Calculated properties

Task: estimate the PBEsol+D3(BJ) result for LuAlH$_5$F (I4mm) (remark: doubtful).
Answer: hole mass (harmonic mean over directions) 0.636 m_e

Task: estimate the r2SCAN+D4 result for As substituting for Se in Cs2CaSe2 (C2/c) (1 in 12).
Answer: calculated gap between filled and empty levels 0.806 eV

Task: estimate the hybrid DFT (HSE06) result for the (010) surface of YHOS (P21/m) (3.9 Å film).
Answer: electron affinity 1.58 eV

Q: What does hybrid DFT (HSE06) give for a neutral vacancy on the niobium sublattice (v$_\text{Nb}$) in Ta$_2$NbVN$_4$ (Pmm2) (simulation box of 32 atoms)?
A: The density of states within about 0.4 eV of the Fermi level is 0.144 states/eV per atom, the spin polarisation near the Fermi level is 17.19 %, the net spin moment of the cell is 1.945 μB and the largest spin moment on one atom is 0.920 μB.

Q: What does DFT (r2SCAN) give for an Ag$_4$Al$_3$(001) slab (C2/m) (13.0 Å thick film)?
A: The work function is 4.00 eV.

Task: estimate the DFT (r2SCAN) result for cubic Li$_2$S.
Answer: calculated smallest direct gap 5.073 eV

Q: What does PET-OMat-S (machine-learned potential) give for ZrTiPt10 (C2/m)?
A: The transverse speed of sound in a polycrystal is 2.104 km/s and the elastic Debye temperature is 280.0 K.

Task: estimate the B3LYP result for V substituting for Cr in Rb2NaCrCl6 (Fm-3m) (1 in 4).
Answer: calculated gap between filled and empty levels 2.937 eV, net spin moment of the cell 11 μB and largest spin moment on one atom 2.705 μB

Task: estimate the hybrid DFT (HSE06) result for the neutral carbon interstitial (C$_\text{i}$) in LaRh$_3$Ga$_2$ (P6/mmm) (simulation box of 36 atoms).
Answer: density of states within about 0.4 eV of the Fermi level 0.346 states/eV per atom

Task: estimate the DFT (r2SCAN) result for PtPb$_3$Bi (P4$_2$/mnm).
Answer: lattice constant a 11.56 Å and lattice constant c 4.153 Å

Q: What does r2SCAN+SOC give for a neutral vacancy on the niobium sublattice (V$_\text{Nb}$) (site 2 of 5) in TaNb$_{14}$Mo (P4/mmm) (32-site supercell, all Δμ = 0 relative to the elemental phases)?
A: The formation energy is 2.53 eV.

Q: What does r2SCAN+rVV10 give for a tin atom occupying a zinc lattice site (Sn$_\text{Zn}$) (site 2 of 2) in 4H-ZnS (on 1 of 16 sublattice sites)?
A: The substitution energy is 2.74 eV.

Q: What does DFT (r2SCAN) give for a (101) film of Hf5AlPb2 (about 7 Å thick, with Bi for the outermost Pb)?
A: The calculated band gap is 0.00 eV.

Task: estimate the PET-OMat-S (machine-learned potential) result for Cd substituting for Al (site 1 of 3) in Sr2MgIn3Al4 (P-4m2) (1 in 16).
Answer: substitution energy -0.16 eV

Task: estimate the DFT (r2SCAN) result for an YZr$_5$N$_6$(010) slab (C2/m) (4.9 Å thick film).
Answer: surface energy 3.17 J/m2

Task: estimate the DFT-PBEsol result for a tin atom occupying a gallium lattice site (Sn$_\text{Ga}$) (10-fold site) in La$_3$Ga$_3$Al$_8$ (Immm) (on 1 of 9 sublattice sites).
Answer: lattice constant a 4.434 Å, lattice constant b 10.17 Å, lattice constant c 12.89 Å, mean distance from the doped site to its 10 nearest neighbours 3.035 Å and change in volume per atom 1.160 %

Q: What does hybrid DFT (HSE06) give for a neutral vacancy on the rhodium sublattice (V$_\text{Rh}$) in SrPdRhGe$_2$ (P4/nmm) (30-site supercell, all Δμ = 0 relative to the elemental phases) (remark: doubtful: it includes the strain energy of another functional's geometry)?
A: The formation energy is 2.58 eV.

Task: estimate the DFT (r2SCAN) result for a rhodium atom occupying a silicon lattice site (Rh$_\text{Si}$) in chalcopyrite MgSiP$_2$ (on 1 of 10 sublattice sites).
Answer: net spin moment of the cell 0.999 μB and largest spin moment on one atom 0.336 μB

Task: estimate the DFT-PBEsol result for L12 Fe3Pt (Pm-3m).
Answer: lattice constant a 3.672 Å, density 12.16 g/cm³, mean distance to the nearest neighbour 2.596 Å and mean distance from Pt to its 12 nearest neighbours 2.596 Å
In the lab, it shows a = 3.73 Å (L1_2 cubic).

Q: What does SCAN give for an antifluorite Mg$_2$C(111) slab (9.4 Å thick film)?
A: The calculated band gap is 0.82 eV.

Task: estimate the OFR2 result for Sn substituting for Al (site 1 of 2) in Al2TaNbO8 (Cm) (1 in 8) (remark: doubtful).
Answer: net spin moment of the cell 0.333 μB and largest spin moment on one atom 0.109 μB

Q: What does r2SCAN+SOC give for a neutral Ir vacancy (site 1 of 2) in VMoIr6 (P-6m2) (24-atom cell, from the pure elements) (remark: doubtful: it includes the strain energy of another functional's geometry)?
A: The formation energy is 2.68 eV.

Task: estimate the DFT-PBEsol result for an Y$_2$Cr$_2$CSi$_2$(100) slab (C2/m) (8.5 Å thick film).
Answer: calculated band gap 0.00 eV

Q: What does PET-MAD-S 1.6 (machine-learned potential) give for a chlorine atom occupying a tellurium lattice site (Cl$_\text{Te}$) (site 1 of 5) in Ga$_7$Te$_{10}$ (R32) (on 1 of 20 sublattice sites)?
A: The substitution energy is -0.81 eV.